Computed values

SevenNet-l3i5 (machine-learned potential) gives a B_C center (site 1 of 3) in Ag2CO3 (P-6) (substituted fraction x = 1/6) a substitution energy of -2.05 eV.

PET-MAD-S 1.6 (machine-learned potential) gives Ir5Ru4V4 (I4/m) a bulk modulus of 268 GPa.

BEEF-vdW gives the (10-10) surface of WNi2 (P6/mmm) (3.5 Å film) a work function of 5.02 eV.

GFN1-xTB (tight binding) predicts that 2H-NbS2 (remark: doubtful: it relaxed to a cell whose proportions differ from the given one's by over 8%) has a density of states within about 0.4 eV of the Fermi level of 1.017 states/eV per atom.

PBEsol gives a neutral Mg_Ir center (14-fold site) in Ir5Mg2B2As (P4/mbm) (40-atom supercell) a density of states within about 0.4 eV of the Fermi level of 0.278 states/eV per atom.

AM05 gives Zn4Cu5Ag (P4/mmm) (remark: doubtful) a density of states within about 0.4 eV of the Fermi level of 0.233 states/eV per atom.

HSE06+D3(BJ) predicts that NbTe2 (P63/mmc) (remark: doubtful: it includes the strain energy of another functional's geometry) has a formation energy of -0.50 eV/atom.

r²SCAN predicts that AuPd3Fe (C2/c) has a density of states within about 0.4 eV of the Fermi level of 0.632 states/eV per atom, a spin polarisation near the Fermi level of -48.80 % and a largest spin moment on one atom of 3.551 μB.

HSE12s predicts that the (10-10) surface of Y6Ga2Al (P-62m) (13.5 Å film) has a calculated band gap of 0.00 eV.

revTPSS gives the (010) surface of HgSbTeI (Cm) (6.4 Å film) an electron affinity of 4.00 eV.

r2SCAN+D3(BJ)+SOC predicts that the (110) surface of Au5In (P2/m) (8.5 Å film) (remark: doubtful: the cells may differ in a second way, such as a distortion that only some of them made, so their differences needn't come from the stated change) has a work function of 4.76 eV.

PBEsol predicts that a K_Ba center in BaCO3 (Ama2) (doped with 25% potassium) has a net spin moment of the cell of 1 μB and a largest spin moment on one atom of 0.068 μB.